formula	space group	case	functional	remark	result
GaAs	-	(Be<sub>Ga</sub> + V<sub>As</sub>) complex, charge -1, spin 1/2, about Cs symmetry, nucleus: Ga with 4 As at 2.45 to 2.46 Å, 4.14 Å from the atom with the most spin	r2SCAN on HSE06 geometries	this charge is never the stable one; the isotropic part lacks core polarization; in a test radical the isotropic part was over 25% off the all-electron value	isotropic ⁶⁹Ga hyperfine coupling a 126 MHz; axial ⁶⁹Ga hyperfine coupling b (A∥ = a + 2b) 6.01 MHz
Si-H scission in the SiGe cluster model Si(GeH<sub>3</sub>)<sub>3</sub>-H by H2O, assisted by NH<sub>3</sub>, in water	-	1 M etchant, 3 more waters treated explicitly, associative channel	ωB97M-V/SMD//B3LYP-D4	this method missed its lab check	Gibbs energy of the reactant complex relative to the separated reactants (25 °C) 29.6 kJ/mol; Gibbs energy of the first transition state relative to the separated reactants (Si-O forms and H transfer, 25 °C) 86.1 kJ/mol; Gibbs energy of the intermediate relative to the separated reactants (adduct, 25 °C) 66.7 kJ/mol; Gibbs energy of the second transition state relative to the separated reactants (Si-H breaks and H transfer, 25 °C) 108.3 kJ/mol; Gibbs energy of the product complex relative to the separated reactants (25 °C) -23.4 kJ/mol
Zn4SeS3	P-43m	interstitial O, an ordered alloy	DD-RSH-CAM	a lower state may be missing; this method missed its lab check on levels	emission width at 300 K (electron capture at charge +1) 0.56 eV
underdense amorphous InGaZnO<sub>4</sub> of density 4.75 g/cm³	-	O atom (neighbours Ga at 1.88 Å (which has 4 O), In at 2.07 Å (5 O), In at 2.12 Å (5 O); 2.76 Å from the defect) at an O vacancy with one H 4.1 Å away (charge +1; as H on metal; the missing O was bonded to 2 Ga and 1 Zn; the metals nearest to the vacant site are Zn at 2.0 Å, Ga at 2.5 Å, Ga at 3.3 Å, In at 3.6 Å and In at 3.7 Å)	LAK on r2SCAN geometries	such values missed their lab check; a learned potential made the glass; includes a lasting rearrangement of the glass	quadrupole coupling C_Q of ¹⁷O 4.98 MHz; field-gradient asymmetry η 0.52